Simulation summary

1. wurtzite-type AlN containing Zr at 6.25% of cation sites and charge-balancing cation vacancies at 2.08% of cation sites, (0001) film at +1% biaxial strain, one quasi-random Al44Zr3N48 cell: r2SCAN+rVV10 (remark: not checked against measurements) longitudinal sound speed along c at open circuit 10.00 km/s